Compound; Case; Theory; Remark; Result
clean (11-20) surface of GaN; reaction Mg (adatom) + Ga (top layer) → Mg (top layer) + Ga (adatom) (incorporation of an adatom), 1.14 nm² surface cell; rev-vdW-DF2//r²SCAN+rVV10; not checked against measurements; incorporation energy (negative if favourable) -0.80 eV
β-silicon nitride; gold substituting for silicon, total magnetization (μB): 1 for q = -2, 0 for q = -3; r2SCAN; such barriers missed their lab check, and real ones can be far lower; "classical capture barrier from the configuration-coordinate curves (electron capture at charge -2) 1.22 eV; Marcus capture barrier (electron capture at charge -2) 0.47 eV; Marcus capture barrier (hole capture at charge -3) 0.88 eV"